First-principles data

monoclinic gallium oxide, substitutional zinc impurity at the gallium site (Zn(Ga)), Ga site with O coordination number 4 and average bond distance 1.84 Å, supercell moment 2 μB for charge +1, 1 μB for charge 0, metastable atomic arrangement for charge 0 by HISS (remark: such values missed their lab check) → vertical optical emission energy, conduction band to defect, charge +1 before capture 2.66 eV
4H-silicon carbide (P63mc), substitutional vanadium impurity at the silicon site adjacent to a missing silicon atom, Si(h) and Si(k) sites, total magnetization 1 μ_B (q = -2) and 0 μ_B (q = -3) by HSE06 (remark: the spin is unsure; may be a broken-symmetry spin state; such values missed their lab check) → Franck–Condon shift d_FC in charge state -2, from the geometry of charge state -3 0.36 eV, S (q = -2, from the q = -3 geometry) 6.1, ħΩ (charge -2, -2/-3 configuration coordinate) 51 meV, Franck–Condon shift d_FC in charge state -3, from the geometry of charge state -2 0.37 eV, S (q = -3, from the q = -2 geometry) 6.5, ħΩ (charge -3, -2/-3 configuration coordinate) 49 meV
aniline adsorbed on fluorinated anatase TiO2(001), with 4.7 terminal F per nm², molecular adsorption, coverage 0.78 nm⁻² by r2SCAN+rVV10 (remark: the real surface's reconstruction is left out) → net atoms-in-molecules (Bader) charge on the adsorbate 0.21 e, adsorption-induced vacuum level shift -1.00 eV
Zn-doped SiGe (F-43m, 7.3×10²⁰ cm⁻³, 3.12% of Ge sites substituted), ordered alloy, periodically repeated neutral dopants, lattice constants fixed at the undoped r2SCAN values, no SOC by HSE06 on r2SCAN geometries (remark: this method missed its lab check) → optical hole mass with E_F shifted rigidly in the undoped host bands to give the same hole count 0.349 m_e, unscreened Drude plasma frequency of the pure host with equivalent rigid-band hole doping 2.41 eV
Ga3AlP4 (P-43m), Ti on Al's site, an ordered alloy by DD-RSH-CAM (remark: this method missed its lab check on levels) → 300 K emission peak width (FWHM) for capture of a VBM hole by the -1 charge state 0.21 eV
cubic diamond (carbon), aluminum–silicon defect pair (Al(C)–Si(C)), most stable geometry for each charge state by HSE06 (remark: the pair may not be bound) → (+/0) defect level above the top of the valence band 2.71 eV, pressure derivative of the (+1/0) level position above the valence-band maximum 16 meV/GPa, d[E_C − ε(+1/0)]/dP -10 meV/GPa
single Ru_Si substitution 0.3 Å below the Si-terminated (021) surface of C49-TiSi2, setting with a < c < b by rev-vdW-DF2 (remark: the real surface would probably be partly covered by its own adatoms) → z(Ru) − z(top atoms of clean surface) -0.53 angstrom, off-centre displacement of the ruthenium atom 0.68 angstrom, shortest Ru–Si distance 2.48 angstrom, shortest Ru–Ti distance 2.50 angstrom, Bader effective charge of Ru -0.81 e, Δr_max (host atoms) 0.27 angstrom
θ-tantalum nitride (P-6m2), migration of the S(N)–v(N) pair, path: the lowest for long-range travel within one plane by RPBE (remark: a rival form or path lies close; not checked against measurements) → activation volume for migration (positive when the barrier increases with pressure) 2.6 Å3, strain derivative of the migration barrier for biaxial strain in the (001) plane (tensile positive) -78 meV/%, lowest (signed) strain coefficient of the migration energy among orientations, under uniaxial tension along [100] -64 meV/%, upper limit over orientations of the slope of hopping barrier versus tensile strain, uniaxial loading along [100] 45 meV/%
cyclo[C(CH3)(SiCl3)CHCHCHCH] adsorbed on Si-terminated ZrSi2(021) (axes c < a < b) by rev-vdW-DF2 (remark: this method missed its lab check on binding energies) → adsorption free energy in the harmonic approximation at 200 °C and 10 Pa 0.32 eV, adsorption free energy in the harmonic approximation at 300 °C and 10 Pa 0.62 eV, adsorption free energy in the harmonic approximation at 400 °C and 10 Pa 0.92 eV
Ti5Si3(0001) slab with one Ag atom substituted at the Ti site 1.1 Å below its Si/Ti-terminated surface by BEEF-vdW on rescaled rev-vdW-DF2 geometries (remark: the same calculation in rev-vdW-DF2 missed its lab check on pure metals) → ΔE_sub (Ag from Ag(s), Ti to Ti(s)) 2.28 eV, energy change on moving the impurity to this site from an equivalent site 3.8 Å below the surface -0.06 eV
amorphous Ga-Zn mixed oxide with a molar Ga-to-Zn ratio of 2:1, O atom (bonded to 2 Ga and 1 Zn at 1.80 to 1.93 Å), defect-free, melt-quenched sample 4 by r2SCAN with semicore states (remark: such values missed their lab check; a learned potential made the glass) → ¹⁷O C_Q 5.25 MHz
amorphous In-Ga oxide (In:Ga = 1:2), O atom (bonded to 1 In and 2 Ga at 1.82 to 2.14 Å), defect-free, quenched sample 6 by r2SCAN with semicore states (remark: such values missed their lab check; a learned potential made the glass) → ¹⁷O C_Q 4.29 MHz